Ca4Cl5F3 (Pm, no. 6) by r2SCAN (remark: doubtful) => hole mass (harmonic mean over directions) 4.225 m_e
LaYAg2Te4 (P2_1, no. 4) by LDA => hole mass (harmonic mean over directions) 0.329 m_e
CsRb3Br8 (Cm, no. 8) by r2SCAN (remark: doubtful) => hole mass (harmonic mean over directions) 0.824 m_e
LiIrO2 (P-3m1, no. 164) by LDA (remark: doubtful) => hole mass (harmonic mean over directions) 1.730 m_e
MgBeZn2Se4 (R3m, no. 160) by LMBJ => hole mass (harmonic mean over directions) 0.549 m_e
Rb3Ag2I5 (Immm, no. 71) by r2SCAN => hole mass (harmonic mean over directions) 0.873 m_e
In4O4I3Br (Cm, no. 8) by r2SCAN+D3(BJ) => hole mass (harmonic mean over directions) 0.669 m_e
ZnHfO3 (R3c, no. 161) by SG4 => hole mass (harmonic mean over directions) 2.713 m_e